Simulation summary

When a C–N defect pair (C$_{Si}$–N$_{C}$) in 4H-silicon carbide in #186 (4H polytype, charge +1, on the Si site with 4 C at 1.88 to 1.89 Å and the C site with 4 Si at 1.88 to 1.90 Å, atom: N with 3 Si at 1.78 Å, part of the defect) is calculated with HSE06 ΔSCF on r2SCAN geometries (remark: such values missed their lab check), the N 1s binding energy minus that of nitrogen substituting for carbon in charge state +1 is -1.63 eV.

When the gas-phase reaction Hf(NMe2)3(OSiH3) → Hf(NMe2)2(OSiH3) + NMe2 is calculated with ωB97M(2)//PBE0-D3(BJ) (remark: not checked against measurements), the bond dissociation enthalpy at 298 K is 397.3 kJ mol⁻¹.

We ran CCSD(T)//ωB97X-D3(BJ) on gaseous TiF3(OH) (name: trifluoro(hydroxo)titanium) (remark: not checked against measurements; a large triples correction) and found that its vertical photodetachment energy of the anion is 2.21 eV.

We ran PBEsol on polar o-HfO$_{2}$ with 9.38% of the cations replaced by Ti (stress-free, one quasi-random Hf29Ti3O64 cell) (remark: not checked against measurements) and found that its K$_{VRH}$ is 180 GPa and its shear modulus (Voigt–Reuss–Hill average) is 105 GPa.

When an isolated Cu adatom on H-terminated Si(100)-(2×1) (one H per dimer atom) (unreacted with the surface) is calculated with PBEsol (remark: the same calculation in r2SCAN+rVV10 missed its lab check; an atom lies within the surface), the single-atom adsorption strength relative to the gas-phase atom (higher = more strongly bound) is 2.53 eV.

When a C–F defect pair (C$_{S}$–F$_{S}$) in molybdenite (molybdenum disulfide) in #194 (2H polytype, at the measured lattice, charge -1, atom: Mo with 1 C at 1.99 Å, 1 F at 2.23 Å and 4 S at 2.39 to 2.40 Å, 2.0 Å from the defect) is calculated with r2SCAN, the net Bader charge on Mo in the ground state is 1.42 e and the change in Mo Bader charge relative to the perfect crystal is 0.16 e.

When tetragonal (P42/nmc) ZrO2 with Si on 6.25% of the cation sites (clamped to the polar phase's (001) plane at -2% biaxial strain, in its own lowest orientation, one quasi-random Zr30Si2O64 cell) is calculated with PBEsol (remark: not checked against measurements), the average ion-clamped dielectric constant ε$_{∞}$ is 5.44.

When MoHO$_{2}$F* dissociation to MoO$_{2}$F* + H* at the (110) surface of molybdenum is calculated with harmonic transition-state theory on r2SCAN+rVV10//rev-vdW-DF2 (remark: the same calculation in rev-vdW-DF2 missed its lab check on barriers), the decadic logarithm of the forward rate coefficient in s⁻¹ at 200 °C is 11.5, the decadic logarithm of the forward rate coefficient in s⁻¹ at 300 °C is 11.8, the decadic logarithm of the forward rate coefficient in s⁻¹ at 400 °C is 12.0 and the base-10 logarithm of the per-site reverse rate constant in s⁻¹ at 300 °C and unit coverages is 9.7.

When the reaction Rh(EtCp)(cod)* + O* → Rh(cyclo[CH2CH2CHCHCH2CHCHCH])(EtCp)* + OH* on Rh(211) (cod: 1,5-cyclooctadiene) is calculated with harmonic transition-state theory on rev-vdW-DF2 (remark: this method missed its lab check on barriers), the log10 of the forward reaction rate per site in s⁻¹ at unit coverages and 200 °C is -2.6, the log10 of the forward reaction rate per site in s⁻¹ at unit coverages and 300 °C is 0.3, the log10 of the forward reaction rate per site in s⁻¹ at unit coverages and 400 °C is 2.3 and the base-10 logarithm of the per-site reverse rate constant in s⁻¹ at 300 °C and unit coverages is -10.0.

We ran r2SCAN+rVV10 on (tert-butylimido)tris(dimethylamido)tantalum adsorbed on a full inhibitor layer of aniline (bound by aniline → C6H6N* + ½ H2; 1.9 per nm²), less one molecule per cell, on bare Ru(0001) (1.57 nm² cell) and found that its closest approach of the molecule's Ta to any surface Ru atom is 2.70 Å, its vertical distance of the precursor's Ta above the undisturbed layer's highest heavy atom is 0.2 Å and its net QTAIM (Bader) charge of the adsorbed species is -0.13 e.

We ran r2SCAN on Sb on the Si site at the (110) twin boundary in MnP-type NiSi (one solute atom per 0.68 nm²) (remark: not checked against measurements; the fracture surfaces are metastable) and found that its Rice-Wang change in work of separation per solute atom, solute at its most stable site on either fracture surface (negative if embrittling) is -2.10 eV, its solute-induced change in work of separation, with the solute at its most stable site on either fracture surface is -0.49 J m⁻² and its energy to transfer the solute from a substitutional site in bulk NiSi to its most stable site on either fracture surface is -2.32 eV.

When a N–P defect pair (N$_{O}$–P$_{Si}$) in α-quartz silica in #154 (charge -1, spin 1/2, about C1 symmetry, nucleus: P with 1 N at 1.56 Å and 3 O at 1.65 to 1.79 Å, part of the defect and with the most spin) is calculated with PBEsol on HSE06 geometries (remark: this charge is never the stable one; the isotropic part lacks core polarization; in a test radical the isotropic part was over 25% off the all-electron value), the isotropic component of the phosphorus-31 hyperfine tensor is 2628 MHz and the b(³¹P) (A∥ = a + 2b) is 119 MHz.